{"formula": "a-In-Zn-O (cation ratio In:Zn = 5:1)", "case": "In atom (bonded to 5 O; 3.49 Å from the defect) at interstitial H (charge -1; as H on metal; nearest metals In at 1.9 Å, In at 1.9 Å, In at 3.2 Å, In at 3.2 Å and In at 3.5 Å)", "xc": "r2SCAN", "remark": "not checked against measurements; a learned potential made the glass; usually not the lowest form at this charge; includes a lasting rearrangement of the glass; without the cell's charged background, about 0.2 eV higher per unit of positive charge; with the core hole its sign may differ", "In 1s XPS binding energy shift (initial-state approximation) referenced to the mean of all In sites in the defect-free film [eV]": 0.23, "initial-state ΔBE(In 1s) vs. the same atom without the defect [eV]": -0.05}